tetragonal intermetallic Ti4Mn2FePd [I-4m2]; PBEsol; ρ_calc 7.282 g cm⁻³; average nearest-neighbor distance 2.556 Å; cell parameter a 5.933 Å; c lattice constant 12.02 Å; average distance from Mn to its 8 nearest neighbors 2.556 Å; average distance from Fe to its 8 nearest neighbors 2.585 Å
orthorhombic intermetallic Fe4RuCoAl6 [Cmmm]; r2SCAN; ρ_calc 6.233 g cm⁻³; average nearest-neighbor distance 2.444 Å; cell parameter a 4.062 Å; b-axis length 12.09 Å; c lattice constant 5.918 Å; average distance from Fe to its 8 nearest neighbors 2.513 Å
orthorhombic intermetallic Ni2Co5Ru3 [Amm2]; PBEsol; ρ_calc 10.59 g cm⁻³; average nearest-neighbor distance 2.483 Å; cell parameter a 3.553 Å; b-axis length 3.548 Å; c lattice constant 17.80 Å; average distance from Ru to its 12 nearest neighbors 2.526 Å
Mn4VFeGe2N2 [I422]; r2SCAN (remark: doubtful); ρ_calc 6.892 g cm⁻³; average nearest-neighbor distance 2.095 Å; cell parameter a 5.409 Å; c lattice constant 8.231 Å; average distance from Fe to its 2 nearest neighbors 2.051 Å; average distance from V to its 2 nearest neighbors 2.065 Å
monoclinic francium sodium silver sulfide (Fr4Na3AgS4) [C2/m]; r2SCAN; ρ_calc 4.542 g cm⁻³; average nearest-neighbor distance 2.839 Å; cell parameter a 16.38 Å; b-axis length 7.161 Å; c lattice constant 8.622 Å; conventional unit-cell parameter β 120.1 °
monoclinic Cd2Hg2SiGeSe8 [C2]; HSE06; ρ_calc 5.961 g cm⁻³; average nearest-neighbor distance 2.430 Å; cell parameter a 8.101 Å; b-axis length 11.54 Å; c lattice constant 8.100 Å; conventional unit-cell parameter β 90.01 °
cubic intermetallic W3Au [Fm-3m]; r2SCAN; ρ_calc 19.00 g cm⁻³; average nearest-neighbor distance 2.770 Å; cell parameter a 6.396 Å; average distance from W to its 8 nearest neighbors 2.770 Å; average distance from Au to its 8 nearest neighbors 2.770 Å
cubic intermetallic Ta5V3Mo4Os4 [P-43m]; r2SCAN; ρ_calc 14.81 g cm⁻³; average nearest-neighbor distance 2.702 Å; cell parameter a 6.274 Å; average distance from Ta to its 8 nearest neighbors 2.722 Å; average distance from V to its 8 nearest neighbors 2.709 Å